Task: estimate the a constant relaxation time in r2SCAN with spin-orbit coupling result for trigonal ordered AlI1.5Br1.5 [P31m] (temperature: 300, doping: 19).
Answer: Seebeck coefficient at 300 K and an electron concentration of 10¹⁹ cm⁻³ in the constant relaxation time approximation -255 μV/K and p-type Seebeck coefficient S (10¹⁹ cm⁻³, 300 K, CRTA) 324 μV/K

Task: estimate the a constant relaxation time in r2SCAN result for tetragonal ordered AuBr0.5Cl0.5 [I41md] (temperature: 300, doping: 19).
Answer: Seebeck coefficient at 300 K and an electron concentration of 10¹⁹ cm⁻³ in the constant relaxation time approximation -115 μV/K and p-type Seebeck coefficient S (10¹⁹ cm⁻³, 300 K, CRTA) 293 μV/K

Task: estimate the a constant relaxation time in r2SCAN result for tetragonal beryllium phosphorus nitride [I-4] (temperature: 300, doping: 19).
Answer: Seebeck coefficient at 300 K and an electron concentration of 10¹⁹ cm⁻³ in the constant relaxation time approximation -193 μV/K and p-type Seebeck coefficient S (10¹⁹ cm⁻³, 300 K, CRTA) 561 μV/K

Task: estimate the Boltzmann transport at a constant relaxation time (r2SCAN's bands fitted to HSE06's, with spin-orbit coupling) result for trigonal Cs3Nb2Cl15 [P321] (temperature: 300, bands: hse06, doping: 19).
Answer: Seebeck coefficient at 300 K and an electron concentration of 10¹⁹ cm⁻³ in the constant relaxation time approximation -563 μV/K, electron inertial (conductivity) effective mass at 300 K for n = 10¹⁹ cm⁻³ 45.8 m0, electron Fermi-surface complexity factor (carrier density 10¹⁹ cm⁻³, T = 300 K) 0.1, peak thermoelectric power factor (PF) for electrons at 300 K with a constant relaxation time of 10 fs 1.5 μW/(cm K²), n-type PF_max (best axis, 300 K, τ = 10 fs) 1.8 μW/(cm K²) and peak σS² along the most favorable axis relative to σS² along the least favorable axis at equal n-type doping (300 K) 2.3

Q: What does a constant relaxation time in r2SCAN give for tetragonal ZnB2S4 [I-4] (temperature: 300, doping: 19)?
A: The Seebeck coefficient at 300 K and an electron concentration of 10¹⁹ cm⁻³ in the constant relaxation time approximation is -228 μV/K and the p-type Seebeck coefficient S (10¹⁹ cm⁻³, 300 K, CRTA) is 482 μV/K.